A Ge interstitial defect in elemental silicon (most stable geometry for each charge state) was studied in DD-r²SCAN, where its Ω_rel at q = 0 equals 15.2 Å^3, its biaxial strain coefficient of the defect formation energy ((001) plane, tensile positive), lowest value over all orientations, charge state 0 equals -151 meV/%, its (dE_f/dε_∥)_max over orientations, (001) biaxial strain, tension positive, q = 0 equals -103 meV/%, its minimum ∂E_form/∂ε over orientations, uniaxial tension along [110] with lateral relaxation, charge state 0 equals -134 meV/% and its highest slope of formation energy vs. tensile strain among defect orientations, uniaxial stress along [110], charge 0 equals -7 meV/%.